Computed values

* RbZnAs (P63/mmc): r2SCAN+rVV10 E_form -0.57 eV/atom
* rhombohedral BaAg4As2 (R-3m): r2SCAN meta-GGA E_form -0.40 eV/atom
* cubic Ba2CaSeO6 (Fm-3m): r2SCAN meta-GGA E_form -2.38 eV/atom
* tetragonal GeC4 (I41/a): r2SCAN meta-GGA E_form 0.69 eV/atom